Calculated properties

VSrS3 (space group Cmc21)
functional: time-dependent r2SCAN
energy loss at the strongest EEL peak by time-dependent density functional theory: 19.1 eV

Cu4PdSc (space group F-43m)
functional: r2SCAN with the coupling to phonons
Sommerfeld constant from r2SCAN with any spin-orbit coupling correction included: 15.74 mJ/(mol K²)

BiPrBa (space group I4/mmm)
functional: Meep, on r2SCAN
wire-grid polarizer extinction ratio at 365 nm: 23.0 dB
transmittance of the wire-grid polariser at a wavelength of 365 nm: 66 %

MoSc5N6 (space group P-1)
functional: DFT (r2SCAN)
magnetization M: 0.00 μB per atom

AlCuTe2 (space group I-42d)
functional: Boltzmann equation in r2SCAN
coherence fraction κC/(κP + κC) at 300 K from r2SCAN BTE calculations: 1.13 %
highest-to-lowest directional ratio of lattice thermal conductivity κl at 300 K obtained by solving the BTE with r2SCAN force constants: 1.01
smallest principal value of the lattice thermal conductivity tensor at 300 K from the Boltzmann transport equation with r²SCAN: 9.70 W/m·K
mean fractional phonon linewidth at T = 300 K from r²SCAN Boltzmann transport calculations: 1.03 %
directionally averaged lattice contribution to the thermal conductivity at 300 K (DFT, r2SCAN): 9.77 W/m·K
expt.: thermal conductivity = 0.032 W/(cm K) (chalcopyrite)

AlGa3U2 (space group P-6m2)
functional: DFT (r2SCAN)
formation energy: -0.34 eV atom⁻¹

PrSmS3 (space group Pnma)
functional: BSE on r2SCAN
linear dichroism at the S 1s absorption edge: 0.08 Mb
BSE core-exciton binding energy of the first S K-edge peak: -3.3 eV

chalcopyrite InLiTe2
functional: r2SCAN+rVV10
V/N: 32.8 Å3/atom